First-principles data

AuInTe4 in C2/m, No. 12, under biaxial strain of -1.5% in the (001) plane by DFT-r2SCAN → lowest optical phonon at the zone centre (negative if imaginary) 32.01 cm⁻¹
Hg8SeTe7 in P3m1, No. 156 by PET-OMat-S (machine-learned potential) → lowest optical phonon at the zone centre (negative if imaginary) 12.07 cm⁻¹
HfPd2In in Fm-3m by DFT-r2SCAN → lowest optical phonon at the zone centre (negative if imaginary) 89.09 cm⁻¹
ScIn3Se6 in R3, No. 146, lattice parameters set to ScIn3S6 values by DFT-r2SCAN → lowest optical phonon at the zone centre (negative if imaginary) 49.10 cm⁻¹, mean electronic relative permittivity 9.560, long-wavelength refractive index (mean over directions) 3.092
ScAg4Al in F-43m, No. 216, lattice parameters set to ScCu4Al values by SevenNet-0 (machine-learned potential) → lowest optical phonon at the zone centre (negative if imaginary) -118.9 cm⁻¹
Nb2GaC MAX phase in P6_3/mmc, No. 194, +1.5% (0001) biaxial strain, out-of-plane dimension fixed by DFT-r2SCAN → lowest optical phonon at the zone centre (negative if imaginary) 79.63 cm⁻¹
B19 TiPd in Pmma by DFT-r2SCAN → lowest optical phonon at the zone centre (negative if imaginary) 78.63 cm⁻¹
Zr3TaN in Pm-3m, No. 221 by SevenNet-0 (machine-learned potential) → lowest optical phonon at the zone centre (negative if imaginary) 67.10 cm⁻¹